First-principles data

Task: estimate the PBEsol+SOC result for trigonal In3Pt2 (space group No. 164).
Answer: electronic DOS in a window of about ±0.4 eV centered on the Fermi energy 0.249 states/eV per atom

Q: What does r2SCAN give for a neutral Ti monovacancy (site 3 of 3) in monoclinic Sn2Ti5 (space group No. 12) (supercell of 28 atoms)?
A: The electronic DOS in a window of about ±0.4 eV centered on the Fermi energy is 1.055 states/eV per atom.

Q: What does HSE06 give for tetragonal Pd2Pt9Ti (space group No. 123)?
A: The electronic DOS in a window of about ±0.4 eV centered on the Fermi energy is 0.817 states/eV per atom.

Q: What does PBEsol give for Ga substituting for Ni in Co2PdNi (space group P-6m2) (12.5% Ga)?
A: The electronic DOS in a window of about ±0.4 eV centered on the Fermi energy is 1.066 states/eV per atom, the spin polarisation near the Fermi level is -59.91 %, the net spin magnetisation per cell is 33.43 μB and the max. atomic spin moment m_s is 1.815 μB.

Q: What does PBEsol give for neutral antisite Sn on the Sc sublattice (14-fold site) in rhombohedral SnRh2RuSc4 (space group No. 166) (supercell of 32 atoms)?
A: The electronic DOS in a window of about ±0.4 eV centered on the Fermi energy is 0.488 states/eV per atom.

Task: estimate the WC result for C substituting for B in Sc2NbB6 (space group P6/mmm) (8.33% C) (remark: doubtful: the average over energy may be far from the value at the Fermi level itself, and can even change the other way).
Answer: electronic DOS in a window of about ±0.4 eV centered on the Fermi energy 0.123 states/eV per atom

Q: What does rev-vdW-DF2 give for Na substituting for Ba in cubic perovskite BaMoO3 (space group Pm-3m) (7.14% Na)?
A: The electronic DOS in a window of about ±0.4 eV centered on the Fermi energy is 0.395 states/eV per atom.

Q: What does TM give for monoclinic Zn23MgY2 (space group No. 8)?
A: The electronic DOS in a window of about ±0.4 eV centered on the Fermi energy is 0.229 states/eV per atom.

Q: What does LDA give for neutral antisite C on the N sublattice in hexagonal Mo3NbC2N2 (space group No. 187) (supercell of 32 atoms)?
A: The electronic DOS in a window of about ±0.4 eV centered on the Fermi energy is 0.291 states/eV per atom.

Q: What does WC give for ZrCo2Al (space group Pm-3m)?
A: The electronic DOS in a window of about ±0.4 eV centered on the Fermi energy is 0.733 states/eV per atom, the spin polarisation near the Fermi level is 9.44 % and the max. atomic spin moment m_s is 0.551 μB.

Q: What does HSE06 give for Ge substituting for O (next to 2 Mg and 2 Mo) in Mg2Mo3O8 (space group P63mc) (1 in 16) (remark: doubtful: the cell's symmetry or starting geometry may have kept it from a lower structure)?
A: The electronic DOS in a window of about ±0.4 eV centered on the Fermi energy is 0.172 states/eV per atom.

Q: What does WC give for a neutral Nb monovacancy in monoclinic NbCaSr2O6 (space group No. 14) (supercell of 40 atoms)?
A: The electronic DOS in a window of about ±0.4 eV centered on the Fermi energy is 0.245 states/eV per atom.

Q: What does r2SCAN give for tetragonal Nb4Si4Bi3Sb (space group No. 107)?
A: The electronic DOS in a window of about ±0.4 eV centered on the Fermi energy is 0.264 states/eV per atom and the mixing energy relative to NbSiSb and NbSiBi in the P4/nmm structure is 6.687 meV/atom.

Task: estimate the r2SCAN result for orthorhombic RuIr4Cr (space group No. 38).
Answer: electronic DOS in a window of about ±0.4 eV centered on the Fermi energy 0.823 states/eV per atom and mixing energy relative to CrRu5 and CrIr5 in the Amm2 structure -62.62 meV/atom

Task: estimate the PBEsol result for substitutional Sb on the Sn site in A15 SnV3 (1 of 8 replaced).
Answer: electronic DOS in a window of about ±0.4 eV centered on the Fermi energy 1.327 states/eV per atom

Task: estimate the PBEsol result for a neutral Ga vacancy in Y2GaSi2 (space group P4/mbm) (30-atom cell).
Answer: electronic DOS in a window of about ±0.4 eV centered on the Fermi energy 0.360 states/eV per atom

Task: estimate the r2SCAN result for hexagonal Bi3CuLa5 (space group No. 193).
Answer: electronic DOS in a window of about ±0.4 eV centered on the Fermi energy 1.030 states/eV per atom

Q: What does HSE06 give for substitutional W on the Nb site (14-fold site) in tetragonal VNb8 (space group No. 139) (W doping level: 6.25%)?
A: The electronic DOS in a window of about ±0.4 eV centered on the Fermi energy is 1.109 states/eV per atom.

Q: What does MS-PBEl give for substitutional Ta on the Nb site in tetragonal NbRbCs2OF5 (space group No. 107) (1 of 4 replaced) (remark: doubtful: a missing or small moment may come from starting with too little spin, or none)?
A: The electronic DOS in a window of about ±0.4 eV centered on the Fermi energy is 0.280 states/eV per atom.

Q: What does LDA give for substitutional Hg on the Ga site in hexagonal GaPdLa (space group No. 187) (1 of 12 replaced)?
A: The electronic DOS in a window of about ±0.4 eV centered on the Fermi energy is 0.770 states/eV per atom.

Q: What does PBEsol give for Sn substituting for Zn in Sc4Ru2ZnGa (space group R-3m) (1 in 4)?
A: The electronic DOS in a window of about ±0.4 eV centered on the Fermi energy is 0.542 states/eV per atom.

Q: What does WC give for V substituting for Nb (7-fold site) in Nb5Se4 (space group I4/m) (1 in 15)?
A: The electronic DOS in a window of about ±0.4 eV centered on the Fermi energy is 0.599 states/eV per atom.

Task: estimate the PBEsol result for substitutional Te on the As site in luzonite (Cu3AsS4) (1 of 5 replaced).
Answer: electronic DOS in a window of about ±0.4 eV centered on the Fermi energy 0.341 states/eV per atom

Task: estimate the HSE06 result for a neutral Y monovacancy in tetragonal RuMnYC2 (space group No. 119) (supercell of 25 atoms).
Answer: electronic DOS in a window of about ±0.4 eV centered on the Fermi energy 0.309 states/eV per atom, spin polarisation near the Fermi level -14.90 %, net spin magnetisation per cell 9.459 μB and max. atomic spin moment m_s 2.530 μB

Q: What does HSE06 give for a neutral Mg monovacancy (site 2 of 5) in hexagonal Mg15Si (space group No. 187) (supercell of 48 atoms)?
A: The electronic DOS in a window of about ±0.4 eV centered on the Fermi energy is 0.346 states/eV per atom.

Task: estimate the LDA result for rhombohedral TaZr3Te8 (space group No. 166).
Answer: electronic DOS in a window of about ±0.4 eV centered on the Fermi energy 0.453 states/eV per atom

Q: What does PBEsol give for substitutional Mn on the vanadium site in tetragonal Al5V4 (space group No. 139) (1 of 12 replaced)?
A: The electronic DOS in a window of about ±0.4 eV centered on the Fermi energy is 0.749 states/eV per atom, the spin polarisation near the Fermi level is 2.59 %, the net spin magnetisation per cell is 2.603 μB and the max. atomic spin moment m_s is 2.381 μB.

Task: estimate the PBEsol result for neutral antisite Ge on the Ga sublattice in trigonal Ga3RuY3Ge2 (space group No. 157) (supercell of 27 atoms).
Answer: electronic DOS in a window of about ±0.4 eV centered on the Fermi energy 0.344 states/eV per atom

Task: estimate the HLE17 result for tetragonal RuFe4Si7 (space group No. 139) (dopants on nearby sites).
Answer: electronic DOS in a window of about ±0.4 eV centered on the Fermi energy 0.542 states/eV per atom

Task: estimate the r2SCAN result for orthorhombic FeCr3B2 (space group No. 42) (remark: doubtful).
Answer: electronic DOS in a window of about ±0.4 eV centered on the Fermi energy 0.600 states/eV per atom, spin polarisation near the Fermi level -30.55 % and max. atomic spin moment m_s 2.216 μB

Task: estimate the r2SCAN result for rhombohedral Cu3Co3W2 (space group No. 155).
Answer: electronic DOS in a window of about ±0.4 eV centered on the Fermi energy 0.609 states/eV per atom

Task: estimate the PBEsol result for Mn substituting for Fe in FeIr2Pt (space group I-4m2) (1 in 8).
Answer: electronic DOS in a window of about ±0.4 eV centered on the Fermi energy 1.054 states/eV per atom, spin polarisation near the Fermi level -5.77 %, net spin magnetisation per cell 24.24 μB and max. atomic spin moment m_s 3.014 μB